| Crystal | Space group | Case | Functional | Result |
|---|---|---|---|---|
| tetragonal CuScRa2O4 | P4/mmm, #123 | tin substituting for scandium (Sn_Sc), 1 of 4 replaced | DSH | calculated HOMO-LUMO gap 0.000 eV |
| InGa3N4 | I-42m | (100) surface, 6.9 Å film | r²SCAN | conduction band minimum below the vacuum level 4.80 eV |